At the r2SCAN+rVV10 level, Mo₂ZrO₈ (P-3m1) (uniaxial [11-20] strain of +2%) (remark: doubtful: the cells may differ in a second way, such as a distortion that only some of them made, so their differences needn't come from the stated change) shows a mean electron mass of 1.01 m_e.